| Formula | Symmetry | Theory | Remark | Result |
|---|---|---|---|---|
| Tl<sub>2</sub>AgRhF<sub>6</sub> | Fm-3m, no. 225 | r²SCAN | - | calculated minimum vertical gap between the valence and conduction bands 1.62 eV; calculated E<sub>g</sub>^SOC 1.50 eV |
| NaLi<sub>2</sub>SiF<sub>8</sub> | P2/m, no. 10 | r²SCAN | - | calculated minimum vertical gap between the valence and conduction bands 2.04 eV |
| Li2PrDyO2Se2 | P4mm | HSE06 | 4f levels left out | calculated minimum vertical gap between the valence and conduction bands 3.48 eV |
| TaNbRu2Sb2 | Pm | HSE06 | - | calculated minimum vertical gap between the valence and conduction bands 1.35 eV; calculated E<sub>g</sub>^SOC 1.09 eV; calculated direct band gap with SOC 1.32 eV |
| Fr<sub>2</sub>NpO<sub>3</sub> | Cmc2<sub>1</sub>, no. 36 | HSE06 | - | calculated minimum vertical gap between the valence and conduction bands 2.50 eV |
| Bi<sub>2</sub>TeS<sub>2</sub> | R-3m, no. 166 | HSE06 | - | calculated minimum vertical gap between the valence and conduction bands 1.80 eV; calculated E<sub>g</sub>^SOC 0.50 eV; calculated direct band gap with SOC 0.50 eV |
| ordered Hg<sub>0.5</sub>Cd<sub>0.5</sub>Cl<sub>2</sub> | C2/m, no. 12 | HSE06 | - | calculated minimum vertical gap between the valence and conduction bands 3.80 eV; calculated E<sub>g</sub>^SOC 3.60 eV; calculated direct band gap with SOC 3.76 eV |
| RbU(SO4)2 | P63/mmc | HSE06 | - | calculated minimum vertical gap between the valence and conduction bands 3.43 eV |
| KAmSiSe<sub>4</sub> | P2<sub>1</sub>, no. 4 | HSE06 | - | calculated minimum vertical gap between the valence and conduction bands 1.53 eV |
| Cs<sub>2</sub>RbMnCl<sub>6</sub> | I4/mmm, no. 139 | HSE06 | - | calculated minimum vertical gap between the valence and conduction bands 1.70 eV |
| KNa<sub>2</sub>PuI<sub>6</sub> | R3, no. 146 | HSE06 | - | calculated minimum vertical gap between the valence and conduction bands 2.93 eV |
| KSrMnCl<sub>6</sub> | C2/c, no. 15 | HSE06 | - | calculated minimum vertical gap between the valence and conduction bands 1.83 eV |
| AgCu<sub>2</sub>PdF<sub>8</sub> | C2/m, no. 12 | HSE06 | - | calculated minimum vertical gap between the valence and conduction bands 0.86 eV |
| BaEr<sub>2</sub>ZnO<sub>5</sub> | Pnma, no. 62 | HSE06 | 4f levels left out | calculated minimum vertical gap between the valence and conduction bands 4.70 eV |
| Rb2Zn2Te2S | C2/m | HSE06 | - | calculated minimum vertical gap between the valence and conduction bands 2.68 eV; calculated E<sub>g</sub>^SOC 2.25 eV; calculated direct band gap with SOC 2.57 eV |
| SmErNCl<sub>3</sub> | C2/m, no. 12 | r²SCAN+rVV10 | 4f levels left out | calculated minimum vertical gap between the valence and conduction bands 3.12 eV |
| MgBeSe<sub>2</sub> | I-42d, no. 122 | HSE06 | - | calculated minimum vertical gap between the valence and conduction bands 3.65 eV; calculated E<sub>g</sub>^SOC 3.52 eV; calculated direct band gap with SOC 3.52 eV |
| C<sub>9</sub>H<sub>5</sub>ClN<sub>2</sub>OS | P-1, no. 2 | HSE06 | - | calculated minimum vertical gap between the valence and conduction bands 4.27 eV; calculated E<sub>g</sub>^SOC 4.27 eV |
| NaTlBr<sub>4</sub> | Cmcm, no. 63 | r²SCAN+rVV10 | - | calculated minimum vertical gap between the valence and conduction bands 1.89 eV; calculated E<sub>g</sub>^SOC 1.81 eV |
| KAcTe<sub>2</sub> | R-3m, no. 166 | HSE06 | - | calculated minimum vertical gap between the valence and conduction bands 2.97 eV; calculated E<sub>g</sub>^SOC 2.20 eV; calculated direct band gap with SOC 2.67 eV |
| Mg<sub>2</sub>CdBr<sub>6</sub> | P-31m, no. 162 | HSE06 | - | calculated minimum vertical gap between the valence and conduction bands 4.73 eV; calculated E<sub>g</sub>^SOC 4.61 eV |
| pseudobrookite Sc<sub>2</sub>TiO<sub>5</sub> | - | HSE06 | - | calculated minimum vertical gap between the valence and conduction bands 5.01 eV; calculated E<sub>g</sub>^SOC 4.92 eV |
| K<sub>3</sub>Na(SO<sub>3</sub>)<sub>2</sub> | P-3m1, no. 164 | HSE06 | - | calculated minimum vertical gap between the valence and conduction bands 6.39 eV; calculated E<sub>g</sub>^SOC 6.19 eV |
| C<sub>11</sub>H<sub>16</sub>ClNO<sub>2</sub> | P-1, no. 2 | HSE06 | - | calculated minimum vertical gap between the valence and conduction bands 4.42 eV; calculated E<sub>g</sub>^SOC 4.41 eV |
| CuAl<sub>3</sub>As<sub>2</sub>Se<sub>2</sub> | P-4m2, no. 115 | r²SCAN | - | calculated minimum vertical gap between the valence and conduction bands 1.40 eV |
| RbGeAs | R3m, no. 160 | HSE06 | - | calculated minimum vertical gap between the valence and conduction bands 0.72 eV; calculated E<sub>g</sub>^SOC 0.64 eV |
| K<sub>4</sub>Co<sub>3</sub>F<sub>12</sub> | C2/m, no. 12 | HSE06 | - | calculated minimum vertical gap between the valence and conduction bands 3.83 eV |
| MgWTe<sub>3</sub>O<sub>12</sub> | P2, no. 3 | HSE06 | - | calculated minimum vertical gap between the valence and conduction bands 2.80 eV; calculated E<sub>g</sub>^SOC 2.42 eV; calculated direct band gap with SOC 2.76 eV |
| Mg<sub>2</sub>TaVO<sub>6</sub> | R3, no. 146 | r²SCAN+U | - | calculated minimum vertical gap between the valence and conduction bands 1.68 eV; calculated E<sub>g</sub>^SOC 1.57 eV |
| half-Heusler ScAuSn | - | HSE06 | - | calculated minimum vertical gap between the valence and conduction bands 1.68 eV; calculated E<sub>g</sub>^SOC 0.16 eV; calculated direct band gap with SOC 1.57 eV |
| Ba<sub>2</sub>S<sub>3</sub> | Cm, no. 8 | HSE06 | - | calculated minimum vertical gap between the valence and conduction bands 2.99 eV; calculated E<sub>g</sub>^SOC 2.91 eV |
| PmBr<sub>2</sub>Cl | Cmcm, no. 63 | HSE06 | 4f levels left out | calculated minimum vertical gap between the valence and conduction bands 4.32 eV |